Computed values

crystal & symmetry & system & method & remark & result & lab value \\
\hline
Zn3AuPt2Y3 & P-62m & - & GGA-PBEsol & - & lowest Γ-point phonon frequency excluding acoustic modes (imaginary reported as negative) 76.38 1/cm & - \\
Cd2BaCs2O4 (010) surface & C2/m & 7.9 Å slab & r²SCAN+rVV10 & - & valence band maximum below the vacuum level 3.6 eV & - \\
TiZnBaSe4 (100) surface & P4/nbm & 8.1 Å slab & GGA-PBEsol & - & surface energy γ 0.2 J/m2 & - \\
Pt3Cu2Al10 & C2/m & neutral Al vacancy (site 2 of 5), 45-atom cell, from the pure elements & r²SCAN & - & E_f 2.3 eV & - \\
HfTe3 & P21/m & Sn substituting for Hf, 25% Sn & rev-vdW-DF2 & - & electronic density of states near the Fermi level (within about 0.4 eV) 0.535 states/eV per atom & - \\
Mg5Rh6P & C2/m & Ni substituting for Rh (13-fold site), 1 in 12 & optB86b-vdW & - & electronic density of states near the Fermi level (within about 0.4 eV) 0.350 states/eV per atom & - \\
NiRb2S2 & - & slab model of the (010) surface, ~11 Å thick, indexed on the ordered crystal's axes & r²SCAN & - & valence band maximum below the vacuum level 3.5 eV & - \\
Y4CS3 (100) surface & I4/mmm & 13.4 Å slab & GGA-PBEsol & - & electronic density of states near the Fermi level (within about 0.2 eV) 0.350 states/eV per atom & - \\
Pt2CoRh (11-20) surface & R-3m & 5.4 Å slab & HSEsol & doubtful: it includes the strain energy of another functional's geometry & surface energy γ 2.3 J/m2 & - \\
Ti2IrPdCu2Al2 & P-4m2 & Li substituting for Pd, 1 in 4 & GGA-PBEsol & - & ΔE_sub 1.9 eV & - \\
Ga6InAsSb6 & P1 & - & PBE0 & - & calculated largest Eg near the Fermi energy 0.494 eV; calculated energy gap between occupied and unoccupied states 0.494 eV & - \\
BaCa2Mg2Sn2 & R-3m & (10-11) surface, 13.0 Å film & GGA-PBEsol & - & electronic density of states near the Fermi level (within about 0.2 eV) 0.550 states/eV per atom & - \\
WVS3Te & P3m1 & As substituting for S (site 5 of 6), 1 in 18 & optB86b-vdW & - & electronic density of states near the Fermi level (within about 0.4 eV) 0.378 states/eV per atom; spin polarisation in the vicinity of the Fermi level -10.24 %; total spin magnetic moment of the cell 2.27 μ_B; largest atomic spin magnetic moment 0.654 μ_B & - \\
B5N2PAs2 & Cm & neutral V_N (site 1 of 2), 30 atoms per supercell & evGW0@r²SCAN & - & calculated largest Eg near the Fermi energy 0.550 eV; calculated energy gap between occupied and unoccupied states 0.494 eV & - \\
In4AlAs2Sb3 & Imm2 & (100) surface, 6.6 Å film & HSE & - & calculated E_gap 0.6 eV & - \\
corundum-type In2O3 & R-3c & Li substituting for In, 25% Li & PBEsol+SOC & - & calculated largest Eg near the Fermi energy 2.002 eV; calculated energy gap between occupied and unoccupied states 0.000 eV & undoped In2O3 (corundum type, R-3c): band gap 3.0 eV (approximate) \\
MgPt3Ga3 & R-3 & (0001) surface, 11.5 Å film & r²SCAN & - & surface energy γ 1.1 J/m2 & - \\
SnMgK2Te4 (100) surface & I-42m & 17.1 Å slab & PBEsol+D3(BJ) & - & electron affinity 4.3 eV & - \\
phi-In2Ag & - & Ca_In, 1 out of 16 & r²SCAN & doubtful: the k-mesh, or the interpolation on it, may be too coarse & unit cell dimension a 6.872 Å; lattice parameter c 5.760 Å & - \\
Hf5Zn & Cmmm & - & GGA-PBEsol & - & electronic density of states near the Fermi level (within about 0.4 eV) 1.016 states/eV per atom & - \\
Sc8C3NS3 & R-3m & Y_Sc (6-fold site), 1 out of 16 & PET-OMat-S (machine-learned potential) & - & ΔE_sub 0.5 eV & - \\
Pd2HfSi2 (100) surface & I4/mmm & 3.9 Å slab & GGA-PBEsol & - & surface energy γ 1.8 J/m2 & - \\
Pt2La3 & R-3 & - & BEEF-vdW & - & electronic density of states near the Fermi level (within about 0.4 eV) 1.030 states/eV per atom & - \\
ReI3 & P21/m & Mn_Re (7-fold site), 1 out of 6 & r²SCAN+rVV10 & - & unit cell dimension a 8.801 Å; lattice parameter b 11.40 Å; lattice parameter c 9.234 Å; average bond length at the dopant site (7 nearest neighbors) 2.684 Å; relative change in mean atomic volume -1.138 % & - \\